Computed values

Compound, Symmetry, Case, Theory, Theoretical energy gap [eV]
Lu2Ni2In, P4/mbm, "(100) surface, 7.2 Å film", optPBE-vdW, 0.0
ordered HfTaTe0.75Se0.25, I4mm, -, HSE06+D3(BJ), 0.0
Pd3Au3Cu2, Immm, "(100) surface plane, 3.9 Å thick", r2SCAN meta-GGA, 0.0
Sr2MgBi2, Cmc21, "(110) surface plane, 4.7 Å thick", HSE06 hybrid DFT, 1.4
HfWO4, I41md, "(100) surface plane, 10.2 Å thick", HSE06 hybrid DFT, 0.0
MnPd2Al4, C2/m, -, TM, 0.0
HfTi3C2N2, C2/m, -, r2SCAN+SOC, 0.0
KSeO4F, P-1, -, HSE06 hybrid DFT, 5.3
GaSnBi, -, "(110)-oriented slab, thickness ≈ 12 Å", HSE06 hybrid DFT, 0.0
TiMnIrZn, F-43m, "(110) surface plane, 8.5 Å thick", GGA-PBEsol, 0.0
CaZnPtGe2, I-4m2, "(100) surface, 6.2 Å film", HSE06 hybrid DFT, 0.0
Ir3Zn2, R-3m, "(10-11) surface plane, 7.1 Å thick", r2SCAN meta-GGA, 0.0